When [Pd(C3H4N2)(H2O)3]²⁺(aq) + C3H4N2(aq) ⇌ [Pd(C3H4N2)2(H2O)2]²⁺(aq) + H2O (ligand, in any protonation state: imidazole) is calculated with r²SCAN-D4/SMD//B3LYP-D4 with 12 explicit outer waters (remark: the same calculation in ωB97M-V/SMD missed its lab check; the method's mean absolute error on like measurements is 2.9 log units; a structure keeps a stray imaginary mode), the common logarithm of the equilibrium binding constant at 25 °C is 9.4. When the displacement of 2 H2O from [Pb(C2H3N3)(H2O)5]²⁺(aq) by C2H3N3(aq) to form [Pb(C2H3N3)2(H2O)3]²⁺(aq) (ligand, in any protonation state: 1,2,4-triazole) is calculated with r²SCAN-D4/SMD//B3LYP-D4 with 12 explicit outer waters (remark: the same calculation in ωB97M-V/SMD missed its lab check; the method's mean absolute error on like measurements is 2.9 log units), the common logarithm of the equilibrium binding constant at 25 °C is -0.3. We ran PBE0-D3(BJ)/SMD//B3LYP-D4 with 12 explicit outer waters on the ligand substitution [Ir(H2O)6]³⁺ + SO4²⁻ → [Ir(SO4)(H2O)5]⁺ + H2O in water (ligand, in any protonation state: sulfate) (remark: the same calculation in ωB97M-V/SMD missed its lab check; the method's mean absolute error on like measurements is 3.3 log units) and found that its common logarithm of the equilibrium binding constant at 25 °C is 6.3. When the aqueous equilibrium [Co(H2O)6]²⁺ + C6H15NO3 ⇌ [Co(C6H15NO3)(H2O)2]²⁺ + 4 H2O (ligand, in any protonation state: triethanolamine) is calculated with PBE0-D3(BJ)/SMD//B3LYP-D4 with no outer waters (remark: the same calculation in ωB97M-V/SMD missed its lab check; the method's mean absolute error on like measurements is 10.0 log units), the common logarithm of the equilibrium binding constant at 25 °C is 9.8. When the ligand substitution [Mo(H2O)6]³⁺ + HPO4²⁻ → [Mo(HPO4)(H2O)5]⁺ + H2O in water (ligand, in any protonation state: phosphate) is calculated with r²SCAN-D4/SMD//B3LYP-D4 with 12 explicit outer waters (remark: the same calculation in ωB97M-V/SMD missed its lab check; the method's mean absolute error on like measurements is 2.9 log units), the common logarithm of the equilibrium binding constant at 25 °C is 6.5. We ran PBE0-D3(BJ)/SMD//B3LYP-D4 with 12 explicit outer waters on C3H4N2 binding to [In(C3H4N2)2(H2O)4]³⁺ in water (giving [In(C3H4N2)3(H2O)3]³⁺ + H2O) (ligand, in any protonation state: imidazole) (remark: the same calculation in ωB97M-V/SMD missed its lab check; the method's mean absolute error on like measurements is 3.3 log units) and found that its common logarithm of the equilibrium binding constant at 25 °C is 2.5. We ran r²SCAN-D4/SMD//B3LYP-D4 with 12 explicit outer waters on the aqueous equilibrium [Ge(H2O)4]²⁺ + C2H3O2⁻ ⇌ [Ge(C2H4O2)(OH)(H2O)]⁺ + 2 H2O (ligand, in any protonation state: acetate) (remark: the same calculation in ωB97M-V/SMD missed its lab check; the method's mean absolute error on like measurements is 2.9 log units; a species may have a lower form) and found that its common logarithm of the equilibrium binding constant at 25 °C is 5.0. When the displacement of 2 H2O from aqueous [Ga(H2O)6]³⁺ by one C8H4O4²⁻ ion to form [Ga(C8H4O4)(H2O)4]⁺ (ligand, in any protonation state: phthalate) is calculated with ωB97M-V/SMD//B3LYP-D4 with no outer waters (remark: this method missed its lab check; the method's mean absolute error on like measurements is 9.3 log units), the common logarithm of the equilibrium binding constant at 25 °C is 21.1 and the ΔG°_rxn(25 °C) is -120.5 kJ/mol. We ran LC-ωPBE-D3(BJ)/SMD//B3LYP-D4 with no outer waters on the aqueous equilibrium [Sn(C2H4NO2)(H2O)2]⁺ + C2H4NO2⁻ ⇌ [Sn(C2H4NO2)2] + 2 H2O (ligand, in any protonation state: glycinate) (remark: the same calculation in ωB97M-V/SMD missed its lab check; the method's mean absolute error on like measurements is 10.4 log units) and found that its common logarithm of the equilibrium binding constant at 25 °C is 15.1. We ran LC-ωPBE-D3(BJ)/SMD//B3LYP-D4 with no outer waters on the reaction [Ba(H2O)9]²⁺ + C10H12N2O8⁴⁻ = [Ba(C10H12N2O8)(H2O)2]²⁻ + 7 H2O in water (ligand, in any protonation state: ethylenediaminetetraacetate) (remark: the same calculation in ωB97M-V/SMD missed its lab check; the method's mean absolute error on like measurements is 10.4 log units) and found that its common logarithm of the equilibrium binding constant at 25 °C is 27.7. When the complexation equilibrium [GaBr(H2O)5]²⁺ + Br⁻ ⇌ [GaBr2(H2O)4]⁺ + H2O in water is calculated with DLPNO-CCSD(T)/CBS//B3LYP-D4 plus ωB97M-V/SMD solvation with no outer waters (remark: the same calculation in ωB97M-V/SMD missed its lab check; the method's mean absolute error on like measurements is 9.5 log units), the common logarithm of the equilibrium binding constant at 25 °C is 8.3. We ran r²SCAN-D4/SMD//B3LYP-D4 with no outer waters on the addition of one H2PO4⁻ ligand to [Sn(H2PO4)(H2O)4]⁺ in water to form neutral [Sn(H2PO4)2(H2O)] with loss of 3 H2O (ligand, in any protonation state: phosphate) (remark: the same calculation in ωB97M-V/SMD missed its lab check; the method's mean absolute error on like measurements is 10.1 log units) and found that its common logarithm of the equilibrium binding constant at 25 °C is 10.5.